{"formula": "Si(001)-(2×1):H surface", "case": "band of the rock of SiH2 bonded to two Si (the lower in wavenumber of 2 such; one mode per cell) at the reacting site before the step H* + H* → H2(g) (with both atoms from the first of two neighbouring top atoms that aren't dimerised (SiH-H and SiH-H); each site atom also has an outer H), slab model with a cell area of 2.4 nm²", "xc": "rev-vdW-DF2", "remark": "not checked against measurements; less sure, as it couples to atoms that were held", "IR intensity per cell with the field normal to the surface [km/mol]": 0.0}
{"formula": "amorphous SiO2 with surface trimethylsilyloxy (2.1 nm⁻²) and OH (2.1 nm⁻²) species", "case": "band of the umbrella of CH3 bonded to Si (9 modes per cell), slab model with a cell area of 1.5 nm²", "xc": "r2SCAN+rVV10", "remark": "not checked against measurements; one small patch, and a learned potential made the glass", "IR intensity per cell with the field normal to the surface [km/mol]": 60}
{"formula": "(2×1) Ge(001) with H termination everywhere else", "case": "band of the antisymmetric deformation of SiH3 bonded to Ge (4 modes per cell) at the reacting site after the step Si2H6(g) → SiH3* + SiH3* (at the two atoms of one dimer (bare Ge and bare Ge)), slab model with a cell area of 2.6 nm²", "xc": "GGA-PBEsol", "remark": "not checked against measurements; the product may have lower forms; rough, from few k-points", "sum of the two in-plane components of the infrared intensity per cell [km/mol]": 250}
{"formula": "β-Si3N4(0001) surface terminated with 6.0 NH2 and 6.0 NH per nm²", "case": "band of the antisymmetric N-H stretch of hydrogen-bonded NH2 bonded to Si (one mode per cell) at the reacting site after the step N-H* + MoCl5 → N-MoCl4* + HCl, slab model with a cell area of 1.5 nm²", "xc": "rev-vdW-DF2", "remark": "not checked against measurements; the product may have lower forms", "IR intensity per cell with the field normal to the surface [km/mol]": 18}
{"formula": "(0001)-oriented α-Al2O3 with a hydroxylated surface (15.3 bridging OH sites/nm²)", "case": "band of the O-H stretch of hydrogen-bonded OH bonded to two Al (the 4th highest in wavenumber of 4 such; one mode per cell) at the reacting site before the step O-H* + O-MoF5* → (O)2MoF4* + HF (earlier: MoF6 binds at O-H and loses F as HF), slab model with a cell area of 1.4 nm²", "xc": "rev-vdW-DF2", "remark": "not checked against measurements", "IR intensity per cell with the field normal to the surface [km/mol]": 0.2}
{"formula": "GaN(0001), with NH2 on three in four of the top Ga atoms and NH3 on the rest", "case": "band of the symmetric N-H stretch of weakly hydrogen-bonded NH2 bonded to Ga (6 modes per cell), 1.0 nm² cell", "xc": "GGA-PBEsol", "remark": "not checked against measurements; the slab has an unscreened polarization field", "IR intensity per cell with the field normal to the surface [km/mol]": 0.6}
{"formula": "hydroxylated (-111) face of monoclinic-phase HfO2 with singly coordinated OH at 2.3 nm⁻² and bridging OH at 2.3 nm⁻²", "case": "band of the skeletal bend at Si bonded to two C, N and O (the lower in wavenumber of 2 such; 2 modes per cell) at the reacting site after the step O-H* + SiMe2(NMe2)2 → O-SiMe2(NMe2)* + HNMe2, slab model with a cell area of 1.3 nm²", "xc": "r2SCAN+rVV10", "remark": "not checked against measurements; the product may have lower forms; less sure, as it couples to atoms that were held", "IR intensity per cell with the field normal to the surface [km/mol]": 1.6}